La2NbO5 in P4/m
functional: r²SCAN
formation energy: -3.42 eV per atom

Ca3TeSe2 in P-3m1
functional: r²SCAN
calculated density: 3.99 g cm⁻³
energy relative to competing phases: 18 meV per atom
cohesive energy of the solid: 4.44 eV per atom

YHf3N3 in I4132
functional: r²SCAN
volume: 14.1 Å^3/atom

Cs5Ca10Br2Cl2F21 in Cmcm
functional: r²SCAN
formation energy: -3.72 eV per atom

alpha-AlAsO4
functional: HSE
calculated band gap: 6.32 eV

NdTiTe3 in C2/m
functional: r2SCAN+rVV10
remark: 4f moments left out; the magnetic order is undecided
net magnetic moment μ: 0.00 μ_B/atom

RuIrO3 in P21/m
functional: r²SCAN
remark: the magnetic order is undecided
net magnetic moment μ: 0.05 μ_B/atom

Sn(OH)Br in R3m
functional: r2SCAN+rVV10
net magnetic moment μ: 0.00 μ_B/atom

PbReO3 in Imma
functional: r²SCAN
volume: 12.7 Å^3/atom

MgScGaHfO6 in R3, nonmagnetic calculation
functional: r²SCAN
calculated band gap: 5.23 eV

Te2S3 in P1
functional: r2SCAN+rVV10
calculated band gap: 0.34 eV

MgNb3Fe2Co2Al16 in P4/mmm
functional: r²SCAN
modulus of elasticity in shear: 69 GPa
Young modulus: 176 GPa

NbBeB in P-6m2
functional: r²SCAN
calculated density: 6.20 g cm⁻³
energy relative to competing phases: -71 meV per atom
cohesive energy of the solid: 6.19 eV per atom
density of states at the Fermi energy: 0.08 per eV per atom

La2CuTiO6 in Pmc21
functional: HSE
formation energy: -2.90 eV per atom

Ag2TaSbO6(112) surface in Imma
functional: r²SCAN
remark: may be polar
specific surface energy: 1.11 J/m²

VBrF2 in I41/amd
functional: r2SCAN+U
remark: not an altermagnet
maximum spin polarization of the current over all directions: 0.00 %
largest altermagnetic band splitting: 0.00 eV
avg. altermagnetic splitting ΔE_avg: 0.000 eV

CuWO3 in P4mm
functional: r²SCAN
calculated density: 7.23 g cm⁻³
energy relative to competing phases: 48 meV per atom
cohesive energy of the solid: 5.88 eV per atom
density of states at the Fermi energy: 0.07 per eV per atom

BiSnF5 in Pc, nonmagnetic calculation
functional: r2SCAN+rVV10
formation energy: -2.54 eV per atom

NbMn4P5(10-15) surface in P-6m2
functional: r²SCAN
specific surface energy: 1.26 J/m²

SiO2 in I-43m
functional: r²SCAN
net magnetic moment μ: 0.00 μ_B/atom

Hf3VRu8Ge4 in Pm-3m
functional: GGA-PBEsol
K0: 242 GPa

Y11Sb5O28 in Pm
functional: r²SCAN
formation energy: -3.09 eV per atom

AgMn2GaTe4 in C2
functional: r2SCAN+rVV10
modulus of elasticity in shear: 14 GPa
Young modulus: 34 GPa

Zn2ZrS4 in Pnnm
functional: r2SCAN+rVV10
calculated density: 4.04 g cm⁻³
energy relative to competing phases: 32 meV per atom
cohesive energy of the solid: 4.39 eV per atom

Cs3Mn3InAsF9 in P-421m
functional: r²SCAN
net magnetic moment μ: 0.00 μ_B/atom

BiMo2O7(O3) in P21/m
functional: r2SCAN+rVV10
calculated density: 5.10 g cm⁻³
energy relative to competing phases: 133 meV per atom
cohesive energy of the solid: 4.79 eV per atom

Zr2GeO6 in C2/c
functional: r²SCAN
volume: 10.9 Å^3/atom

Bi2ZrO5 in C2
functional: r2SCAN+rVV10
volume: 15.3 Å^3/atom

SrY2NiO5 in Pnma
functional: r2SCAN+U
largest atom-resolved magnetic moment: 1.60 μB
magnetization: 0.00 T
energetic preference for ferromagnetism over the lowest-lying alternative ordering: -2 meV per magnetic atom

YPt4In in C2/m
functional: r²SCAN
modulus of elasticity in shear: 50.2 GPa
Young modulus: 137 GPa

HfMo2Mn in Cm
functional: r²SCAN
calculated density: 10.70 g cm⁻³
energy relative to competing phases: 123 meV per atom
cohesive energy of the solid: 5.22 eV per atom
density of states at the Fermi energy: 0.78 per eV per atom

MgOs2O6 in Pbcn
functional: r²SCAN
largest atom-resolved magnetic moment: 1.00 μB
magnetization: 0.00 T